Simulation summary

When RbAl(SeO4)2 (P-3m1, No. 164) is calculated with r²SCAN, the r2SCAN gap without SOC is 3.94 eV.

We ran r²SCAN on Lu2MgSe4 (Fd-3m, No. 227) and found that its r2SCAN gap without SOC is 1.87 eV.

We ran r²SCAN on La2ZrS5 (Pnma) and found that its r2SCAN gap without SOC is 1.42 eV.

We ran r²SCAN on C7H7N3O2 (Pc, No. 7) and found that its r2SCAN gap without SOC is 1.54 eV.

When BaSrTa2O7 (Immm, No. 71) is calculated with r²SCAN, the r2SCAN gap without SOC is 2.74 eV.

When LiSnSbCl6 (P312) is calculated with r²SCAN, the r2SCAN gap without SOC is 2.35 eV.

When K2ZrS4 (Pbca, No. 61) is calculated with r²SCAN, the r2SCAN gap without SOC is 2.24 eV.

When AlNb(PO4)2(SO4) (Cc, No. 9) is calculated with r²SCAN, the r2SCAN gap without SOC is 3.26 eV.

When HgZnSe2 (Pmn21, No. 31) is calculated with r²SCAN, the r2SCAN gap without SOC is 0.38 eV.

When Zn2(TeO3)Br2 (Pccn) is calculated with r²SCAN, the r2SCAN gap without SOC is 3.80 eV.

We ran r²SCAN on K4(H3PO4)(HSO4)2(SO4) (P1, No. 1) and found that its r2SCAN gap without SOC is 6.17 eV.

We ran r²SCAN on CsRb3Ag2As2 (Pm) and found that its r2SCAN gap without SOC is 1.33 eV.